| crystal | system | method | remark | log10(k/s⁻¹) from the adsorbed state at 1000 °C |
|---|---|---|---|---|
| otherwise H-covered Si(001)-2×1 | reaction H2S(g) → SH* + H* (dissociative adsorption) at the two atoms of one dimer (bare Si and bare Si), 2.36 nm² cell | transition-state theory on HSE06-D3(BJ)//r2SCAN+rVV10 with a CCSD(T) cluster correction | r2SCAN+rVV10 missed its lab check on barriers | 11.4 |